Computed values

BN (boron nitride) in F-43m, Sb hopping between interstitial positions, path: the lowest for long-range travel, charge -1 by DFT-r2SCAN (remark: a rival form or path lies close; not checked against measurements) -> activation volume for migration (positive when the barrier increases with pressure) 5.7 Å3, minimum ∂E<sub>m</sub>/∂ε<sub>biax</sub> over orientations, (001) plane, tensile strain positive -443 meV/%, strain derivative of the migration barrier for biaxial strain in the (001) plane (tensile positive), maximum over orientations 8 meV/%, minimum strain derivative of the migration barrier over orientations, uniaxial stress along [110] (tensile strain positive) -257 meV/%, largest (most positive) strain coefficient of the migration energy among orientations, under uniaxial tension along [110] 105 meV/%
α-quartz germanium dioxide in P3<sub>1</sub>21, vanadium hopping between interstitial positions, path: the lowest for long-range travel along one line, charge +2 by DFT-HSE06 (remark: a rival form or path lies close; not checked against measurements) -> activation volume for migration (positive when the barrier increases with pressure) 2.9 Å3